First-principles data

Task: estimate the r2SCAN+SOC result for Au4GeSi3Y4 (space group Cm, #8) (remark: doubtful: it includes the strain energy of another functional's geometry).
Answer: enthalpy of mixing ΔH_mix from the P63mc end members YAuSi and YAuGe 5.845 meV/atom